When an In atom (bonded to 5 O at 2.07 to 2.18 Å) in amorphous In-Ga mixed oxide with a molar In-to-Ga ratio of 3:1 (defect-free quenched configuration #8) is calculated with LAK on r2SCAN geometries (remark: such values missed their lab check, which had only other elements; a learned potential made the glass), the quadrupole coupling C_Q of ¹¹⁵In is -185 MHz. We ran HSE06 on r2SCAN geometries on an In atom (with a share of the trapped electrons; neighbours O at 2.09, 2.16, 2.31 and 2.54 Å; nearest metal In at 2.83 Å; 4.63 Å from the defect) at interstitial H (charge -1; as a hydroxyl; nearest metals In at 2.6 Å, Ga at 2.6 Å, In at 2.7 Å, Ga at 2.8 Å and In at 2.8 Å) in amorphous mixed oxide of indium, gallium and zinc in the atomic proportions 2:3:1 (remark: such values missed their lab check, which had only other elements; a learned potential made the glass; metals trap two of the electrons, and in HSE06 such forms are almost never as stable as charge +1; includes a lasting rearrangement of the glass) and found that its quadrupole coupling C_Q of ¹¹⁵In is 291 MHz and its field-gradient asymmetry η is 0.66. We ran r2SCAN with semicore states on an In atom (bonded to 5 O at 2.08 to 2.16 Å) in amorphous In-Ga oxide (In:Ga = 2:1) (defect-free, quenched sample 5) (remark: such values missed their lab check, which had only other elements; a learned potential made the glass) and found that its quadrupole coupling C_Q of ¹¹⁵In is -75 MHz. When an In atom (bonded to 5 O at 2.06 to 2.14 Å) in amorphous In-Zn mixed oxide with a molar In-to-Zn ratio of 2:1 (defect-free quenched configuration #3) is calculated with LAK on r2SCAN geometries (remark: such values missed their lab check, which had only other elements; a learned potential made the glass), the quadrupole coupling C_Q of ¹¹⁵In is 169 MHz.